DFT results

| Compound | Symmetry | System | Method | Lowest q = 0 optical phonon frequency ν_opt (minus sign if imaginary) [1/cm] |
|---|---|---|---|---|
| SiGe | R-3m | biaxially strained by +2% in the (0001) plane | GFN1-xTB (tight binding) | 70.16 |
| trigonal Te | P3121 | +2% biaxial strain in the (0001) plane | PBEsol+D3(BJ) | 75.43 |
| CdSnS2 | P4/mmm | - | PBEsol | 51.29 |
| cubic potassium bismuthide | - | - | PBEsol | 55.80 |